Interstitial H in Ga2TeSe (R3m) was studied in r2SCAN+rVV10, against HSE06's band edges, where its defect's donor level, below the conduction-band bottom equals 0.80 eV, its defect's acceptor level, above the valence-band top equals 0.40 eV, its defect's deepest level, from the nearer band edge equals 0.40 eV and its formation energy of interstitial H⁺ at the valence-band top equals 1.29 eV.
Within r2SCAN+rVV10, against HSE06's band edges, substitutional Sb on the Te site (Sb_Te) in lithium telluride (No. 62) is found to have a defect's donor level, below the conduction-band bottom of 2.53 eV, a dopant acceptor level above the valence-band top of 0.83 eV and a defect's deepest level, from the nearer band edge of 0.83 eV.
Within r2SCAN, against HSE06's band edges, a missing O atom (v_O) in Nd₃Ac₅O₁₂ (No. 156) (remark: 4f levels left out) is found to have a defect's donor level, below the conduction-band bottom of 1.02 eV.
Within r2SCAN+rVV10, against HSE06's band edges, H at an interstitial site (Hᵢ) in TlDyS₂ (No. 166) (remark: 4f levels left out) is found to have a defect's donor level, below the conduction-band bottom of 1.21 eV, a defect's acceptor level, above the valence-band top of 0.83 eV and a defect's deepest level, from the nearer band edge of 0.83 eV.
H at an interstitial site (Hᵢ) in Ca₂SnGeTe₄ (No. 166) was studied in r2SCAN, against HSE06's band edges, where its defect's donor level, below the conduction-band bottom equals 1.19 eV, its defect's acceptor level, above the valence-band top equals 0.40 eV, its defect's deepest level, from the nearer band edge equals 0.40 eV and its formation energy of interstitial H⁺ at the valence-band top equals 1.28 eV.
Within r2SCAN+rVV10, against HSE06's band edges, P on S's site in SiS2 (P42/nmc) is found to have a defect's donor level, below the conduction-band bottom of 1.73 eV, a dopant acceptor level above the valence-band top of 1.83 eV and a defect's deepest level, from the nearer band edge of 0.84 eV.
Substitutional Pd on the Ag site (Pd_Ag) in wurtz-stannite Ag₂CdGeS₄ was studied in r2SCAN+rVV10, against HSE06's band edges, where its defect's donor level, below the conduction-band bottom equals 1.23 eV, its defect's acceptor level, above the valence-band top equals 1.25 eV, its defect's deepest level, from the nearer band edge equals 0.56 eV, its peak energy of the acceptor's emission equals 1.04 eV and its defect's classical barrier to capture equals 1.40 eV.
H at an interstitial site (Hᵢ) in barium metatantalate (No. 55) was studied in r2SCAN, against HSE06's band edges, where its defect's donor level, below the conduction-band bottom equals 0.62 eV, its defect's acceptor level, above the valence-band top equals 3.81 eV, its defect's deepest level, from the nearer band edge equals 0.62 eV and its formation energy of interstitial H⁺ at the valence-band top, from H2 gas equals -2.05 eV.
Within r2SCAN, against HSE06's band edges, H at an interstitial site (Hᵢ) in Cu₂MgGeTe₄ (No. 82) is found to have a defect's donor level, below the conduction-band bottom of 0.12 eV, a defect's acceptor level, above the valence-band top of 0.53 eV, a defect's deepest level, from the nearer band edge of 0.12 eV and a formation energy of interstitial H⁺ at the valence-band top of 1.29 eV.
H at an interstitial site (Hᵢ) in AgCu₃I₄ (No. 62) was studied in r2SCAN, against HSE06's band edges, where its defect's donor level, below the conduction-band bottom equals 2.37 eV, its defect's acceptor level, above the valence-band top equals 1.14 eV, its defect's deepest level, from the nearer band edge equals 1.14 eV and its formation energy of interstitial H⁺ at the valence-band top equals 1.39 eV.
Within r2SCAN, against HSE06's band edges, H at an interstitial site (Hᵢ) in K₂PdSb₂ (No. 63) is found to have a defect's donor level, below the conduction-band bottom of 0.26 eV, a defect's acceptor level, above the valence-band top of 0.94 eV, a defect's deepest level, from the nearer band edge of 0.26 eV and a formation energy of interstitial H⁺ at the valence-band top, from H2 gas of 0.41 eV.
H at an interstitial site (Hᵢ) in MgHgTe₂ (No. 122) was studied in r2SCAN+rVV10, against HSE06's band edges, where its defect's donor level, below the conduction-band bottom equals 0.54 eV, its defect's acceptor level, above the valence-band top equals 1.09 eV and its defect's deepest level, from the nearer band edge equals 0.54 eV.
Cu at an interstitial site (Cuᵢ) in thorium silicate (No. 88) was studied in r2SCAN, against HSE06's band edges, where its defect's donor level, below the conduction-band bottom equals 1.32 eV, its defect's acceptor level, above the valence-band top equals 5.43 eV and its defect's deepest level, from the nearer band edge equals 2.31 eV.
Within r2SCAN, against HSE06's band edges, H at an interstitial site (Hᵢ) in Ca₂SnTe₃ (No. 164) is found to have a defect's donor level, below the conduction-band bottom of 0.93 eV, a defect's acceptor level, above the valence-band top of 0.31 eV, a defect's deepest level, from the nearer band edge of 0.31 eV and a formation energy of interstitial H⁺ at the valence-band top of 1.56 eV.
Within r2SCAN, against HSE06's band edges, H at an interstitial site (Hᵢ) in Ca₅SnS₆ (No. 164) is found to have a defect's donor level, below the conduction-band bottom of 1.25 eV, a defect's acceptor level, above the valence-band top of 1.25 eV, a defect's deepest level, from the nearer band edge of 1.25 eV and a formation energy of interstitial H⁺ at the valence-band top of 0.63 eV.
H at an interstitial site (Hᵢ) in indium borate (No. 5) was studied in r2SCAN, against HSE06's band edges, where its defect's donor level, below the conduction-band bottom equals 0.69 eV, its defect's acceptor level, above the valence-band top equals 3.94 eV, its defect's deepest level, from the nearer band edge equals 0.69 eV and its formation energy of interstitial H⁺ at the valence-band top, from H2 gas equals -1.92 eV.
H at an interstitial site (Hᵢ) in BeSiAs₂ (No. 4) was studied in r2SCAN, against HSE06's band edges, where its defect's donor level, below the conduction-band bottom equals 0.82 eV, its defect's acceptor level, above the valence-band top equals 0.59 eV, its defect's deepest level, from the nearer band edge equals 0.59 eV and its formation energy of interstitial H⁺ at the valence-band top equals 1.48 eV.
H at an interstitial site (Hᵢ) in CdAlSbSe (No. 160) was studied in r2SCAN, against HSE06's band edges, where its defect's donor level, below the conduction-band bottom equals 0.30 eV, its defect's acceptor level, above the valence-band top equals 0.94 eV, its defect's deepest level, from the nearer band edge equals 0.30 eV and its formation energy of interstitial H⁺ at the valence-band top equals 1.03 eV.
Within r2SCAN, against HSE06's band edges, substitutional P on the S site (P_S) in Mg₅CdS₆ (No. 12) is found to have a defect's donor level, below the conduction-band bottom of 2.32 eV, a defect's deepest level, from the nearer band edge of 1.02 eV and a dopant acceptor level above the valence-band top of 1.02 eV.
H at an interstitial site (Hᵢ) in Cu₂InAlTe₄ (No. 121) was studied in r2SCAN, against HSE06's band edges, where its defect's donor level, below the conduction-band bottom equals 0.54 eV, its defect's acceptor level, above the valence-band top equals 0.62 eV, its defect's deepest level, from the nearer band edge equals 0.54 eV and its formation energy of interstitial H⁺ at the valence-band top equals 1.28 eV.
Within a hydrogen-like model (on r2SCAN's band mass), H at an interstitial site (Hᵢ) in CuTaS₃ (No. 62) (remark: a hydrogen-like estimate) is found to have a defect's donor level, below the conduction-band bottom of 0.07 eV and a defect's deepest level, from the nearer band edge of 0.07 eV.
H at an interstitial site (Hᵢ) in Zn₂TeSe (No. 160) was studied in r2SCAN+rVV10, against HSE06's band edges, where its defect's donor level, below the conduction-band bottom equals 0.72 eV, its defect's acceptor level, above the valence-band top equals 0.82 eV, its defect's deepest level, from the nearer band edge equals 0.72 eV and its formation energy of interstitial H⁺ at the valence-band top equals 1.43 eV.
H at an interstitial site (Hᵢ) in trigonal lithium niobate was studied in r2SCAN, against HSE06's band edges, where its defect's donor level, below the conduction-band bottom equals 0.71 eV, its defect's deepest level, from the nearer band edge equals 0.71 eV and its formation energy of interstitial H⁺ at the valence-band top, from H2 gas equals -2.62 eV.
Substitutional P on the S site (P_S) in LiZn₂AlS₄ (No. 31) was studied in r2SCAN, against HSE06's band edges, where its defect's donor level, below the conduction-band bottom equals 3.65 eV, its dopant acceptor level above the valence-band top equals 1.78 eV and its defect's deepest level, from the nearer band edge equals 1.78 eV.
H at an interstitial site (Hᵢ) in Cu₂GaBTe₄ (No. 82) was studied in r2SCAN+rVV10, against HSE06's band edges, where its defect's donor level, below the conduction-band bottom equals 1.49 eV, its defect's acceptor level, above the valence-band top equals 0.05 eV, its defect's deepest level, from the nearer band edge equals 0.05 eV and its formation energy of interstitial H⁺ at the valence-band top equals 1.54 eV.
F at an interstitial site (Fᵢ) in scandium oxide (No. 60) was studied in r2SCAN, against HSE06's band edges, where its defect's donor level, below the conduction-band bottom equals 3.56 eV, its defect's acceptor level, above the valence-band top equals 1.84 eV and its defect's deepest level, from the nearer band edge equals 1.84 eV.
H at an interstitial site (Hᵢ) in BaLaCuTe₃ (No. 63) was studied in r2SCAN, against HSE06's band edges, where its defect's donor level, below the conduction-band bottom equals 0.72 eV, its defect's acceptor level, above the valence-band top equals 0.87 eV and its defect's deepest level, from the nearer band edge equals 0.69 eV.
Within a hydrogen-like model (on r2SCAN's band mass), H at an interstitial site (Hᵢ) in CdInSbTe (No. 160) (remark: a hydrogen-like estimate) is found to have a defect's donor level, below the conduction-band bottom of 0.00 eV and a defect's deepest level, from the nearer band edge of 0.00 eV.
H at an interstitial site (Hᵢ) in Cd₃ZnTe₄ (No. 121) was studied in r2SCAN+rVV10, against HSE06's band edges, where its defect's donor level, below the conduction-band bottom equals 0.68 eV, its defect's acceptor level, above the valence-band top equals 1.03 eV, its defect's deepest level, from the nearer band edge equals 0.68 eV and its formation energy of interstitial H⁺ at the valence-band top equals 1.09 eV.
Within r2SCAN, against HSE06's band edges, Cl at an interstitial site (Clᵢ) in GaAl₃O₆ (No. 8) is found to have a defect's donor level, below the conduction-band bottom of 2.80 eV, a defect's acceptor level, above the valence-band top of 2.90 eV and a defect's deepest level, from the nearer band edge of 2.80 eV.
Within r2SCAN, against HSE06's band edges, O vacancy in Zn2Ge3O8 (P4332) is found to have a defect's donor level, below the conduction-band bottom of 1.96 eV and a defect's deepest level, from the nearer band edge of 1.96 eV.
Substitutional P on the S site (P_S) in silver thioarsenate (No. 31) was studied in r2SCAN, against HSE06's band edges, where its defect's donor level, below the conduction-band bottom equals 1.06 eV, its defect's deepest level, from the nearer band edge equals 0.51 eV, its defect's acceptor level, above the valence-band top equals 1.11 eV, its defect's classical barrier to capture equals 0.76 eV and its peak energy of the acceptor's emission equals 0.87 eV.